With r²SCAN, we obtain for a Ga atom (neighbours O at 1.85, 1.87 and 1.88 Å; H at 1.61 Å; nearest metal Zn at 2.85 Å; 1.61 Å from the defect) at an O vacancy holding one H (charge -1; as H on metal; the missing O was bonded to 1 Ga and 2 Zn; nearest metals Zn at 1.6 Å, Zn at 1.9 Å, Ga at 2.0 Å, Zn at 2.9 Å and Ga at 3.3 Å) in a-In–Ga–Zn–O with cation ratio In:Ga:Zn = 1:1:2 (remark: not checked against measurements; a learned potential made the glass; it may ionize in a larger cell; metals trap two of the electrons, and in HSE06 such forms are almost never as stable as charge +1; without the cell's charged background, about 0.2 eV higher per unit of positive charge; with the core hole its sign may differ) a Ga 1s binding energy shift in the initial-state approximation, relative to the Ga mean in the pristine film of 0.07 eV and an initial-state ΔBE(Ga 1s) vs. the same atom without the defect of 0.34 eV. With r²SCAN, we obtain for a Ga atom (bonded to 4 O; 3.76 Å from the defect) at an O vacancy (charge 0; the missing O was bonded to 1 In and 2 Ga; nearest metals Ga at 1.7 Å, In at 1.9 Å, Ga at 2.4 Å, In at 3.3 Å and Ga at 3.4 Å) in a-InGaZnO4 (cooling rate 3 K/ps) (remark: not checked against measurements; a learned potential made the glass; with the core hole its sign may differ) a Ga 1s binding energy shift in the initial-state approximation, relative to the Ga mean in the pristine film of 0.03 eV and an initial-state ΔBE(Ga 1s) vs. the same atom without the defect of 0.06 eV. Calculations on a Ga atom (bonded to 4 O and 1 H; to 4 O without the defect; 1.83 Å from the defect) at an O vacancy holding one H (charge +1; as H on metal; the missing O was bonded to 1 In, 1 Ga and 2 Zn; nearest metals Ga at 1.8 Å, Zn at 1.9 Å, In at 2.4 Å, Zn at 2.6 Å and Ga at 3.6 Å) in a-In–Ga–Zn–O with cation ratio In:Ga:Zn = 1:3:2 with r²SCAN (remark: not checked against measurements; a learned potential made the glass; without the cell's charged background, about 0.2 eV higher per unit of positive charge; with the core hole its sign may differ) yield a Ga 1s binding energy shift in the initial-state approximation, relative to the Ga mean in the pristine film of 0.01 eV and an initial-state ΔBE(Ga 1s) vs. the same atom without the defect of -0.01 eV. With r²SCAN, we obtain for a Ga atom (bonded to 4 O; 3.47 Å from the defect) at an O vacancy holding one H (charge +1; as H on metal; the missing O was bonded to 3 Ga; nearest metals Ga at 1.8 Å, Ga at 1.8 Å, Ga at 2.2 Å, Ga at 3.5 Å and Ga at 3.9 Å) in amorphous In-Ga oxide (In:Ga = 1:5) (remark: not checked against measurements; a learned potential made the glass; without the cell's charged background, about 0.2 eV higher per unit of positive charge; with the core hole its sign may differ) a Ga 1s binding energy shift in the initial-state approximation, relative to the Ga mean in the pristine film of 0.48 eV and an initial-state ΔBE(Ga 1s) vs. the same atom without the defect of 0.13 eV. Calculations on a Ga atom (bonded to 5 O; to 4 O without the defect; 2.53 Å from the defect) at interstitial H (charge -1; as a hydroxyl; nearest metals Ga at 2.5 Å, Ga at 2.5 Å, Ga at 2.5 Å, In at 2.5 Å and Ga at 3.1 Å) in amorphous indium gallium oxide with an atomic In:Ga ratio of 1:1 with r²SCAN (remark: not checked against measurements; a learned potential made the glass; metals trap two of the electrons, and in HSE06 such forms are almost never as stable as charge +1; includes a lasting rearrangement of the glass; without the cell's charged background, about 0.2 eV higher per unit of positive charge; with the core hole its sign may differ) yield a Ga 1s binding energy shift in the initial-state approximation, relative to the Ga mean in the pristine film of -0.18 eV and an initial-state ΔBE(Ga 1s) vs. the same atom without the defect of -0.19 eV. With r²SCAN, we obtain for a Ga atom (bonded to 5 O; to 4 O without the defect; 3.67 Å from the defect) at an O vacancy (charge +2; the missing O was bonded to 3 Ga; nearest metals Ga at 2.2 Å, Ga at 2.2 Å, Ga at 2.8 Å, Ga at 3.3 Å and Zn at 3.4 Å) in amorphous gallium zinc oxide with an atomic Ga:Zn ratio of 2:1 (remark: not checked against measurements; a learned potential made the glass; includes a lasting rearrangement of the glass; without the cell's charged background, about 0.2 eV higher per unit of positive charge; with the core hole its sign may differ) a Ga 1s binding energy shift in the initial-state approximation, relative to the Ga mean in the pristine film of -0.02 eV and an initial-state ΔBE(Ga 1s) vs. the same atom without the defect of 0.16 eV. Calculations on a Ga atom (bonded to 4 O; 4.00 Å from the defect) at interstitial H (charge -1; as H on metal; nearest metals Ga at 1.6 Å, Ga at 2.4 Å, Zn at 2.5 Å, Zn at 3.0 Å and In at 3.5 Å) in a-In–Ga–Zn–O with cation ratio In:Ga:Zn = 2:2:1 with r²SCAN (remark: not checked against measurements; a learned potential made the glass; usually not the lowest form at this charge; includes a lasting rearrangement of the glass; without the cell's charged background, about 0.2 eV higher per unit of positive charge; with the core hole its sign may differ) yield a Ga 1s binding energy shift in the initial-state approximation, relative to the Ga mean in the pristine film of 0.05 eV and an initial-state ΔBE(Ga 1s) vs. the same atom without the defect of 0.04 eV. With r²SCAN, we obtain for a Ga atom (bonded to 5 O; 2.67 Å from the defect) at an O vacancy (charge +2; the missing O was bonded to 3 Ga; nearest metals Ga at 2.2 Å, Ga at 2.4 Å, Ga at 2.7 Å, Ga at 3.4 Å and Ga at 3.5 Å) in Ga2O3 in the amorphous phase (remark: not checked against measurements; a learned potential made the glass; without the cell's charged background, about 0.2 eV higher per unit of positive charge; with the core hole its sign may differ) a Ga 1s binding energy shift in the initial-state approximation, relative to the Ga mean in the pristine film of 0.03 eV and an initial-state ΔBE(Ga 1s) vs. the same atom without the defect of -0.14 eV. With r²SCAN, we obtain for a Ga atom (bonded to 4 O; 3.89 Å from the defect) at an O vacancy (charge +2; the missing O was bonded to 2 In, 1 Ga and 1 Zn; nearest metals In at 2.2 Å, Ga at 2.3 Å, In at 2.3 Å, Zn at 2.9 Å and Zn at 3.4 Å) in a-In–Ga–Zn–O with cation ratio In:Ga:Zn = 2:1:3 (remark: not checked against measurements; a learned potential made the glass; includes a lasting rearrangement of the glass; without the cell's charged background, about 0.2 eV higher per unit of positive charge; with the core hole its sign may differ) a Ga 1s binding energy shift in the initial-state approximation, relative to the Ga mean in the pristine film of -0.05 eV and an initial-state ΔBE(Ga 1s) vs. the same atom without the defect of 0.13 eV. With r²SCAN, we obtain for a Ga atom (bonded to 5 O; 3.77 Å from the defect) at an O vacancy (charge 0; the missing O was bonded to 1 In, 2 Ga and 1 Zn; nearest metals Ga at 1.6 Å, In at 1.7 Å, Ga at 2.5 Å, Zn at 2.6 Å and In at 3.8 Å) in amorphous In-Ga-Zn oxide (In:Ga:Zn = 1:2:1) (remark: not checked against measurements; a learned potential made the glass; with the core hole its sign may differ) a Ga 1s binding energy shift in the initial-state approximation, relative to the Ga mean in the pristine film of -0.06 eV and an initial-state ΔBE(Ga 1s) vs. the same atom without the defect of 0.09 eV. With r²SCAN, we obtain for a Ga atom (bonded to 5 O; 3.78 Å from the defect) at an O vacancy (charge 0; the missing O was bonded to 3 Ga; nearest metals Ga at 1.6 Å, Ga at 1.6 Å, Ga at 2.3 Å, Ga at 3.3 Å and Ga at 3.7 Å) in amorphous Ga-Zn oxide (Ga:Zn = 5:1) (remark: not checked against measurements; a learned potential made the glass; with the core hole its sign may differ) a Ga 1s binding energy shift in the initial-state approximation, relative to the Ga mean in the pristine film of 0.25 eV and an initial-state ΔBE(Ga 1s) vs. the same atom without the defect of -0.09 eV. With r²SCAN, we obtain for a Ga atom (bonded to 4 O; 3.77 Å from the defect) at interstitial H (charge -1; as a hydroxyl; nearest metals Zn at 2.5 Å, Zn at 2.6 Å, Zn at 2.6 Å, In at 2.9 Å and In at 2.9 Å) in a-In–Ga–Zn–O with cation ratio In:Ga:Zn = 5:1:3 (remark: not checked against measurements; a learned potential made the glass; metals trap two of the electrons, and in HSE06 such forms are almost never as stable as charge +1; includes a lasting rearrangement of the glass; without the cell's charged background, about 0.2 eV higher per unit of positive charge; with the core hole its sign may differ) a Ga 1s binding energy shift in the initial-state approximation, relative to the Ga mean in the pristine film of -0.67 eV and an initial-state ΔBE(Ga 1s) vs. the same atom without the defect of -0.13 eV. With r²SCAN, we obtain for a Ga atom (bonded to 5 O; 3.39 Å from the defect) at interstitial H (charge -1; as a hydroxyl; nearest metals In at 2.6 Å, In at 2.8 Å, Ga at 2.9 Å, Ga at 3.0 Å and Ga at 3.4 Å) in amorphous indium gallium oxide with an atomic In:Ga ratio of 1:2 (remark: not checked against measurements; a learned potential made the glass; metals trap two of the electrons, and in HSE06 such forms are almost never as stable as charge +1; without the cell's charged background, about 0.2 eV higher per unit of positive charge; with the core hole its sign may differ) a Ga 1s binding energy shift in the initial-state approximation, relative to the Ga mean in the pristine film of 0.16 eV and an initial-state ΔBE(Ga 1s) vs. the same atom without the defect of 0.00 eV. Calculations on a Ga atom (bonded to 4 O; 3.08 Å from the defect) at interstitial H (charge -1; as H on metal; nearest metals Zn at 1.6 Å, Zn at 1.8 Å, Ga at 2.8 Å, Ga at 2.9 Å and Ga at 3.1 Å) in amorphous gallium zinc oxide with an atomic Ga:Zn ratio of 1:2 with r²SCAN (remark: not checked against measurements; a learned potential made the glass; usually not the lowest form at this charge; without the cell's charged background, about 0.2 eV higher per unit of positive charge; with the core hole its sign may differ) yield a Ga 1s binding energy shift in the initial-state approximation, relative to the Ga mean in the pristine film of 0.08 eV and an initial-state ΔBE(Ga 1s) vs. the same atom without the defect of -0.14 eV. With r²SCAN, we obtain for a Ga atom (bonded to 4 O; 3.08 Å from the defect) at interstitial H (charge +1; as a hydroxyl; nearest metals Zn at 2.3 Å, Zn at 2.4 Å, In at 2.7 Å, In at 2.8 Å and Ga at 2.9 Å) in a-In–Ga–Zn–O with cation ratio In:Ga:Zn = 4:2:3 (remark: not checked against measurements; a learned potential made the glass; the structure isn't a minimum in HSE06; includes a lasting rearrangement of the glass; without the cell's charged background, about 0.2 eV higher per unit of positive charge; with the core hole its sign may differ) a Ga 1s binding energy shift in the initial-state approximation, relative to the Ga mean in the pristine film of 0.32 eV and an initial-state ΔBE(Ga 1s) vs. the same atom without the defect of 0.28 eV. With r²SCAN, we obtain for a Ga atom (bonded to 4 O; 2.88 Å from the defect) at an O vacancy (charge +2; the missing O was bonded to 3 Ga; nearest metals Ga at 2.0 Å, Ga at 2.1 Å, Ga at 2.2 Å, Ga at 2.9 Å and Ga at 3.5 Å) in amorphous In-Ga-Zn oxide (In:Ga:Zn = 1:4:1) (remark: not checked against measurements; a learned potential made the glass; includes a lasting rearrangement of the glass; without the cell's charged background, about 0.2 eV higher per unit of positive charge; with the core hole its sign may differ) a Ga 1s binding energy shift in the initial-state approximation, relative to the Ga mean in the pristine film of -0.21 eV and an initial-state ΔBE(Ga 1s) vs. the same atom without the defect of 0.14 eV. With r²SCAN, we obtain for a Ga atom (bonded to 4 O; 3.27 Å from the defect) at an O vacancy (charge +2; the missing O was bonded to 1 Ga and 3 Zn; nearest metals Zn at 2.1 Å, Zn at 2.4 Å, Ga at 2.5 Å, Ga at 2.9 Å and Zn at 3.2 Å) in a-In–Ga–Zn–O with cation ratio In:Ga:Zn = 1:3:6 (remark: not checked against measurements; a learned potential made the glass; the structure isn't a minimum in HSE06; includes a lasting rearrangement of the glass; without the cell's charged background, about 0.2 eV higher per unit of positive charge; with the core hole its sign may differ) a Ga 1s binding energy shift in the initial-state approximation, relative to the Ga mean in the pristine film of 0.30 eV and an initial-state ΔBE(Ga 1s) vs. the same atom without the defect of -0.07 eV. Calculations on a Ga atom (bonded to 4 O; 2.61 Å from the defect) at an O vacancy holding two H (charge 0; as two H on metals; the missing O was bonded to 2 Ga and 1 Zn; nearest metals Ga at 1.9 Å, Zn at 1.9 Å, Ga at 2.2 Å, Ga at 2.8 Å and In at 3.6 Å) in amorphous In-Ga-Zn oxide (In:Ga:Zn = 2:1:1) with r²SCAN (remark: not checked against measurements; a learned potential made the glass; includes a lasting rearrangement of the glass; with the core hole its sign may differ) yield a Ga 1s binding energy shift in the initial-state approximation, relative to the Ga mean in the pristine film of -0.16 eV and an initial-state ΔBE(Ga 1s) vs. the same atom without the defect of -0.19 eV. With r²SCAN, we obtain for a Ga atom (bonded to 4 O; 3.23 Å from the defect) at interstitial H (charge -1; as H on metal; nearest metals In at 1.9 Å, In at 1.9 Å, Ga at 2.7 Å, Zn at 3.0 Å and Zn at 3.0 Å) in amorphous In-Ga-Zn oxide (In:Ga:Zn = 3:1:1) (remark: not checked against measurements; a learned potential made the glass; usually not the lowest form at this charge; includes a lasting rearrangement of the glass; without the cell's charged background, about 0.2 eV higher per unit of positive charge; with the core hole its sign may differ) a Ga 1s binding energy shift in the initial-state approximation, relative to the Ga mean in the pristine film of 0.15 eV and an initial-state ΔBE(Ga 1s) vs. the same atom without the defect of -0.32 eV.